First-principles data

We ran r2SCAN+D3(BJ)-ATM on the (001) surface plane of monoclinic LiNbO3 [C2/c] (4.9 Å film) and found that its E_vac − E_VBM is 6.56 eV.
We ran PBE on the (11-20) surface of GaAlSb2 [R3m] (6.6 Å film) and found that its E_vac − E_VBM is 4.76 eV.
We ran r2SCAN+rVV10 on an atomically thin sheet of 3R-MoSe2 (4 layers) (remark: doubtful) and found that its E_vac − E_VBM is 5.21 eV.
When the (010) surface plane of monoclinic SiC [Cm] (4.3 Å film) is calculated with RPBE, the E_vac − E_VBM is 4.63 eV. In experiments on SiC (phase not stated), the ionisation energy is 6.46 eV (p-type; sum of electron affinity and band gap).
We ran PBEsol on the (11-20) surface plane of trigonal ordered Cd0.5Hg0.5Se [P3m1] (8.7 Å film) and found that its E_vac − E_VBM is 5.60 eV.
When the (010) surface plane of monoclinic BaSnO2 [P21/c] (10.9 Å film) is calculated with PBE, the E_vac − E_VBM is 3.12 eV.
We ran PBE on the (11-20) surface plane of R8 Ge [R-3] (7.5 Å film, hydrogen-capped) and found that its E_vac − E_VBM is 4.67 eV.
When the (010) surface of monoclinic HfO2 [P21/c] (7.8 Å film) is calculated with r²SCAN, the E_vac − E_VBM is 3.92 eV.
We ran TPSS on a sheet of HfZrSe4 and found that its E_vac − E_VBM is 5.69 eV.
We ran r²SCAN on the (11-20) surface plane of trigonal Be2BiI [P3m1] (10.3 Å film) (remark: doubtful: the cells may differ in a second way, such as a distortion that only some of them made, so their differences needn't come from the stated change) and found that its E_vac − E_VBM is 4.79 eV.
We ran PBEsol on the (100) surface of OsSnS [Pmn21] (6.1 Å film) and found that its E_vac − E_VBM is 4.44 eV.
We ran r²SCAN on the (100) surface plane of anhydrite (CaSO4) [Cmcm] (7.0 Å film) and found that its E_vac − E_VBM is 7.82 eV.